crystal; space group; system; method; E_vac − EF [eV]
Zn2MoHf2; Cmmm; (100) surface plane, film 3.6 angstroms in thickness; HSE06; 3.4
Ba3Cu2Si4; C2/m; (001) surface, 8.7 Å film; HISS+SOC; 3.0
Pt2Ga2Al; P-3m1; (10-10) surface, 11.0 Å film; HSE12; 4.8
GaAgMgCa; F-43m; (110) surface plane, film 7.3 angstroms in thickness; vdW-DF3-opt2; 3.7
CaYIr; F-43m; (110) surface, 11.9 Å film; vdW-DF-cx; 2.4
Mg3Sc4Hf; P4/mmm; (110) surface, 4.5 Å film; PBEsol; 3.3
AlCoTa4; P4/mcc; (101) surface plane, film 7.8 angstroms in thickness; mBEEF; 4.3
Sc5CO5; C2/m; (100) surface plane, film 4.7 angstroms in thickness; AM05; 2.1